{"formula": "chlorinated m-HfO2(-111) slab with Cl densities of 2.3 nm⁻² (terminal) and 6.9 nm⁻² (bridging)", "case": "surface Hf atom (bonded to 4 O and 3 Cl, and to F of the adsorbate; 2.0 Å below the adsorbate-free surface's top heavy atom) beside reacted HF (split into F (on Hf) and H (on Cl)), coverage 0.76 per nm²", "xc": "HSE06 ΔSCF on r2SCAN+rVV10 geometries", "remark": "its lab check passed, but had no case like this; its calibration, in a metal, may not carry over; other products may be lower; less sure for a transition metal in a compound", "Hf 4f7/2 binding energy (referenced to the vacuum level of the adsorbate-free surface, calibrated to one measured line) [eV]": 23.55}
{"formula": "amorphous SiO2 with 4.1 F atoms/nm²", "case": "Hf atom (bonded to 4 F, and to 2 O of the surface) of intact adsorbed HfF4, coverage 0.69 per nm²", "xc": "r2SCAN ΔSCF on r2SCAN+rVV10 geometries", "remark": "its lab check passed, but had no case like this; one small patch, and a learned potential made the glass; the surface is metastable, as it has a lower form; its calibration, in a metal, may not carry over; less sure for a transition metal in a compound", "Hf 4f7/2 binding energy (referenced to the vacuum level of the adsorbate-free surface, calibrated to one measured line) [eV]": 23.92}
{"formula": "bare Ta(110)", "case": "Hf atom (bonded to 4 Cl, and to 2 Ta of the surface) of intact adsorbed HfCl4, coverage 0.81 per nm²", "xc": "r2SCAN ΔSCF on r2SCAN+rVV10 geometries", "remark": "its lab check passed, but had no case like this; partly dissociated, with a bond stretched by over 18%; its calibration, in a metal, may not carry over; less sure for a transition metal in a compound", "Hf 4f7/2 core-level binding energy relative to E_F (calibrated against one experimental peak) [eV]": 15.07}
{"formula": "hydroxylated alpha-phase Al2O3 (0001) with 15.3 × 10¹⁴ bridging OH groups per cm²", "case": "Hf atom (in a molecule with no bond to the surface; bonded to 4 N) of intact adsorbed Hf(NEtMe)4, coverage 0.73 per nm²", "xc": "r2SCAN ΔSCF on r2SCAN+rVV10 geometries", "remark": "its lab check passed, but had no case like this; its calibration, in a metal, may not carry over; less sure for a transition metal in a compound", "Hf 4f7/2 binding energy (referenced to the vacuum level of the adsorbate-free surface, calibrated to one measured line) [eV]": 19.83}
{"formula": "bare (110) face of GaAs", "case": "Hf atom (bonded to 4 N, and to As of the surface) of intact adsorbed Hf(NMe2)4, coverage 0.74 per nm²", "xc": "PBEsol ΔSCF on r2SCAN+rVV10 geometries", "remark": "its lab check passed, but had no case like this; its calibration, in a metal, may not carry over; less sure for a transition metal in a compound", "Hf 4f7/2 binding energy (referenced to the vacuum level of the adsorbate-free surface, calibrated to one measured line) [eV]": 20.59}
{"formula": "bare Mo(110)", "case": "Hf atom (bonded to O, H and 11 C, and to Mo of the surface) of intact adsorbed Hf(MeCp)2Me(OMe), coverage 0.65 per nm²", "xc": "PBEsol ΔSCF on r2SCAN+rVV10 geometries", "remark": "its lab check passed, but had no case like this; partly dissociated, with a bond stretched by over 18%; its calibration, in a metal, may not carry over; at best metastable, as a reacted form is lower; less sure for a transition metal in a compound", "Hf 4f7/2 core-level binding energy relative to E_F (calibrated against one experimental peak) [eV]": 16.10}
{"formula": "W(110), with half a layer of O in threefold hollows (2×1)", "case": "Hf atom (in Cl3Hf; bonded to 3 Cl, and to 2 O of the surface) of reacted HfCl4 (split into Cl3Hf (on O and W) and Cl (on W)), coverage 0.88 per nm²", "xc": "PBEsol ΔSCF on r2SCAN+rVV10 geometries", "remark": "its lab check passed, but had no case like this; its calibration, in a metal, may not carry over; other products may be lower; less sure for a transition metal in a compound", "Hf 4f7/2 core-level binding energy relative to E_F (calibrated against one experimental peak) [eV]": 16.24}
{"formula": "hydroxylated (001) surface of anatase TiO2 with 4.7 terminal OH groups per nm²", "case": "Hf atom (bonded to 4 N, and to 2 O of the surface) of intact adsorbed Hf(NMe2)4, coverage 0.78 per nm²", "xc": "PBEsol ΔSCF on r2SCAN+rVV10 geometries", "remark": "its lab check passed, but had no case like this; the real surface's full reconstruction is left out; its calibration, in a metal, may not carry over; at best metastable, as a reacted form is lower; less sure for a transition metal in a compound", "Hf 4f7/2 binding energy (referenced to the vacuum level of the adsorbate-free surface, calibrated to one measured line) [eV]": 21.04}